Simulation summary

* third intermediate in the aqueous cleavage of the Ge-N bond of GeF3-NH2 (a cluster model of the oxidised surface of a nitride of Ge) by H2O2 (keeping its O-O bond), 3 further explicit waters, etchant at 1 mol/L, associative path; at this point: adduct: B3LYP-D4/C-PCM Ge-N distance (bond to the leaving group) 1.985 Å, Ge-O distance (new bond) 1.819 Å, angle between the new bond and the bond to the leaving group 97 degrees
* second intermediate in the aqueous cleavage of the Ge-N bond of GeF3-NH2 (a cluster model of the oxidised surface of a nitride of Ge) by F⁻, 3 further explicit waters, etchant at 1 mol/L, associative path; at this point: adduct: B3LYP-D4/C-PCM Ge-N distance (bond to the leaving group) 1.868 Å, Ge-O distance (new bond) 1.775 Å, angle between the new bond and the bond to the leaving group 122 degrees